Calculated properties

1. tolbachite (CuCl2) [C2/m]: r2SCAN+U+rVV10 Curie Weiss temperature -5.8 K [experiment: Curie-Weiss temperature = -109 K (magnetic susceptibility)]
2. CoC8O4F4·4H2O [P-1]: r2SCAN+U+rVV10 Curie Weiss temperature -1.3 K
3. Al2CrO5 [C2/c]: r2SCAN+U Curie Weiss temperature 46 K
4. ScMoF6 [Fm-3m]: r2SCAN+U Curie Weiss temperature -15 K
5. Ca5Co2Sc2O12 [C2]: r2SCAN+U Curie Weiss temperature -2.3 K
6. Ta3Nb4Co6 [R-3m]: r2SCAN meta-GGA Curie Weiss temperature -125 K
7. SrFe2(SO3)4 [P2/m]: r2SCAN+U Curie Weiss temperature -50 K
8. TlCoGaF6 [C2]: r2SCAN+U Curie Weiss temperature -0.52 K
9. BaSrInWO6 [C2/c]: r2SCAN+U Curie Weiss temperature -4.0 K
10. ferrous pyrophosphate [P21/c]: r2SCAN+U Curie Weiss temperature 10 K
11. NiSO4 [Pmn21]: r2SCAN+U Curie Weiss temperature -49 K [experiment: NiSO4 (orthorhombic, Cmcm): Curie-Weiss temperature = -82 K]
12. KTl2CrCl6 [P21/c]: r2SCAN+U+rVV10 Curie Weiss temperature 0.78 K